[r2SCAN meta-GGA] CaZrCu2 (P4/mmm, tetragonal): interband contribution to ε_2 at 3 eV = 8.0, interband contribution to ε_2 at 5 eV = 7.9
[r2SCAN meta-GGA] Ru2CrAl (P4/mmm, tetragonal): absorptive part ε_2 of the interband dielectric function averaged from 800 to 2500 nm = 31
[r²SCAN+rVV10 shifted to the HSE06 gap] C11H16N4O (P-1): direct-transition absorption onset at α = 1 × 10⁴ cm⁻¹ = 4.80 eV, calculated E_onset − E_g = 0.09 eV, direct-transition absorption onset at α = 10 × 10⁴ cm⁻¹ = 4.83 eV, 589 nm absorption coefficient due to k-conserving transitions = 0.00 per μm, η_max of an ideal 0.5 μm thick solar cell (direct transitions only) = 0.0 %
[r2SCAN meta-GGA] ZrPd7Sb2 (I4/mmm): cell volume per atom = 18.0 Å^3/atom
[r2SCAN meta-GGA] CeOsGe3 (I4mm, tetragonal): magnetization M = 0.00 μB/atom
[r²SCAN+rVV10] Pt2Te3 (R-3m, rhombohedral): σ_abs/V for a small spherical nanoparticle in water at λ = 400–700 nm = 16 μm²/μm³, σ_abs/V for a small spherical nanoparticle in water at λ = 700–1350 nm = 3.6 μm²/μm³
[r2SCAN meta-GGA] CaY2PtO6 (P21/c, monoclinic): effective mass of holes at 12° to the bc-plane normal = 1.4 m0, hole effective mass along b = 2.0 m0, hole effective mass m_h* at 12° from [001] = 2.1 m0
[r2SCAN meta-GGA] NbW4Mo5 (P4/mmm): average QTAIM charge of Nb = 0.64 e, average QTAIM charge of W = -0.08 e, average QTAIM charge of Mo = -0.07 e
[r²SCAN+rVV10] CsTmCoS3 (Cmcm, orthorhombic) (remark: 4f levels left out): energy above the hull (EAH) = 0.0 meV per atom, D_calc = 4.94 g/cc, total magnetic moment μ_tot excluding 4f electrons = 0.00 μB per formula unit
[r2SCAN meta-GGA] CaRu2Al2B (P4/mmm, tetragonal): σ_abs/V for a small spherical nanoparticle in water at λ = 400–700 nm = 17 μm²/μm³, σ_abs/V for a small spherical nanoparticle in water at λ = 700–1350 nm = 9.9 μm²/μm³
[r2SCAN meta-GGA] PdAg3Au2 (P6/mmm, hexagonal): unscreened Drude plasma frequency ħω_p = 6.31 eV, lowest principal unscreened plasma frequency = 5.27 eV, plasmonic figure of merit −ε′/ε″ at 633 nm = 0.72, fraction of incident sunlight absorbed by an opaque specimen = 30 %, visible light transmission (VLT) through a 10 nm film = 33 %, hyperbolic bandwidth = 0.00 eV
[r2SCAN meta-GGA] ScZr2Ag6 (R-3m, rhombohedral): 3d-projected electron count per Sc site in the occupied bands = 1.9, centroid of the occupied Sc 3d PDOS (E_F = 0) = -1.58 eV, 4d-projected electron count per Zr site in the occupied bands = 3.2, centroid of the occupied Zr 4d PDOS (E_F = 0) = -1.65 eV, 4d-projected electron count per Ag site in the occupied bands = 9.8, centroid of the occupied Ag 4d PDOS (E_F = 0) = -5.04 eV